Simulation summary

PBEsol on HSE06 geometries predicts that N_{O}–Ga_{Al} in theta-aluminum(III) oxide (charge 0, spin 1/2, on the Al site with 4 O at a mean 1.77 Å and the O site with 3 Al at a mean 1.79 Å, about C1 symmetry, nucleus: O with 3 Al at 1.75 to 1.88 Å, 2.85 Å from the atom with the most spin) has an isotropic ¹⁷O hyperfine coupling a of -1.30 MHz, an axial ¹⁷O hyperfine coupling b (A∥ = a + 2b) of -2.88 MHz, a quadrupole coupling eQVzz/h of ¹⁷O of 2.74 MHz and a net spin on the atom (in its Voronoi cell) of 0.016 electrons.
rev-vdW-DF2 predicts that Hf on W's site beside O on Se's site in free-standing monolayer 2H-WSe2 (remark: such values missed their lab check) has a transition level above valence band (0/-1) of 0.54 eV, a transition level below conduction band (0/-1) of 1.06 eV, a transition level relative to the vacuum level (0/-1) of -4.78 eV, a transition level above valence band (-1/-2) of 1.47 eV, a transition level below conduction band (-1/-2) of 0.13 eV and a transition level relative to the vacuum level (-1/-2) of -3.84 eV.
r2SCAN+rVV10 predicts that a loss peak (mostly the antisymmetric C-H stretch of CH3 bonded to N; the lower in wavenumber of 2 such) in the infrared difference spectrum (after less before, reacting groups only, field normal to the surface, 20 cm-1 line width) of the step O-Hf(NEtMe)(OH)2* + H2O → O-Hf(OH)3* + HNEtMe (earlier: Hf(NEtMe)4 binds at O-H and loses NEtMe as HNEtMe, then H2O replaces the grafted group's NEtMe with OH, releasing HNEtMe (twice)) on hydroxylated (101) face of α-cristobalite SiO2 with 4.9 OH nm⁻² present as single silanols (A_cell = 1.6 nm²) (remark: such values missed their lab check in r2SCAN+rVV10; the product may have lower forms) has a harmonic wavenumber of 3015 cm-1.
r²SCAN gives substitutional Fe on the Zn site at the Se-core 30° Shockley partial in zinc monoselenide in No. 216 (b = (1/6)⟨112⟩, line along ⟨110⟩, gliding on (111), most stable core structure found, 16.0 Å of dislocation line per defect) (remark: this method missed its lab check in Si) a binding energy to the dislocation (positive if they attract, charge 0) of 0.15 eV and a binding energy to the dislocation (positive if they attract, charge +1) of 0.81 eV.
r2SCAN on r2SCAN+rVV10 geometries gives a surface O atom (bonded to 2 Ga, and to Si of the adsorbate; level with the adsorbate-free surface's top heavy atom) beside reacted Si2H6 (split into H5Si2 (on O) and H (on Ga)) on bare β-Ga2O3 (010) surface (adsorbate coverage of 0.73 per nm²) (remark: the surface is metastable, as it has a lower form; other products may be lower) a Bader charge of O (ground state) of -1.48 e and a Bader charge of O (with the core hole, counting its charge) of -0.89 e.
HSE06 gives N_{i}–Fe_{Ga} in gallium mononitride (charge 0, spin 2, about Cs symmetry, nucleus: Ga with 4 N at 1.94 to 1.96 Å, 3.18 Å from the atom with the most spin) (remark: the isotropic part lacks core polarization) a principal ⁶⁹Ga hyperfine value (smallest in size) of 2.80 MHz, a principal ⁶⁹Ga hyperfine value (middle in size) of 2.98 MHz and a principal ⁶⁹Ga hyperfine value (largest in size) of 5.23 MHz.
LC-ωPBE-D3(BJ)/SMD//B3LYP-D4 gives aqueous Si-N scission with HF as the etching species (Si(OH)3-N(CH3)SiH3 cluster for SiCN) (extra explicit waters: 3, etchant: 1 M, mechanism: associative) (remark: this method missed its lab check) a Gibbs energy of the reactant complex relative to the separated reactants (25 °C) of 22.7 kJ/mol, a Gibbs energy of the first transition state relative to the separated reactants (Si-F forms, 25 °C) of 40.3 kJ/mol, a Gibbs energy of the intermediate relative to the separated reactants (adduct, 25 °C) of -16.6 kJ/mol, a Gibbs energy of the second transition state relative to the separated reactants (Si-N breaks, 25 °C) of -3.2 kJ/mol and a Gibbs energy of the product complex relative to the separated reactants (25 °C) of -34.1 kJ/mol.
r2SCAN+rVV10//rev-vdW-DF2 gives the elementary step MoOCl3* → MoCl3* + O* on H-covered Mo(110) with 10.7 preadsorbed H atoms per nm² (lateral cell area: 1.12 nm²) (remark: the same calculation in rev-vdW-DF2 missed its lab check on clean surfaces' barriers) an energy of the transition state relative to the gas-phase reactant of -4.28 eV and an energy of the transition state less that on the clean surface, both relative to the gas of 0.92 eV.